Calculated properties

* HgGeBi2 (space group I-42d): HSE06 (remark: doubtful: it includes the strain energy of another functional's geometry) energy of formation 0.17 eV/atom
* AlLa<sub>3</sub>Mg<sub>2</sub>O<sub>8</sub> (space group Amm2, orthorhombic): LAK (remark: doubtful: it includes the strain energy of another functional's geometry) energy of formation -3.13 eV/atom
* Ag<sub>4</sub>Si<sub>2</sub>TeSe<sub>5</sub> (space group Cm, monoclinic): PET-MAD-S 1.6 (machine-learned potential) energy of formation -0.27 eV/atom
* PbHgZn2Se4 (space group P3m1): WC (remark: doubtful: it includes the strain energy of another functional's geometry) energy of formation -0.39 eV/atom
* AuAg<sub>3</sub>Te<sub>2</sub> (space group I4<sub>1</sub>32, cubic): SevenNet-0 (machine-learned potential) energy of formation -0.10 eV/atom
* Au<sub>2</sub>ScO<sub>4</sub> (space group I4<sub>1</sub>/a, tetragonal): PBEsol energy of formation -1.29 eV/atom
* BaSiV<sub>2</sub>O<sub>8</sub> (space group P-3m1, trigonal): r2SCAN energy of formation -2.88 eV/atom
* InAu<sub>2</sub>LaO<sub>4</sub> (space group C2/m, monoclinic): SevenNet-l3i5 (machine-learned potential) energy of formation -1.55 eV/atom